1. CuAu-ordered GaAlAs2 [P-4m2], Re on Ga's site, an ordered alloy: DD-RSH-CAM distance from the Re atom to its nearest neighbour, As (charge +2) 2.40 Å, displacement of the Re atom from the lattice site (charge +2) 0.04 Å, distance from the Re atom to its nearest neighbour, As (charge +1) 2.39 Å, displacement of the Re atom from the lattice site (charge +1) 0.02 Å, distance from the Re atom to its nearest neighbour, As (charge 0) 2.39 Å, displacement of the Re atom from the lattice site (charge 0) 0.01 Å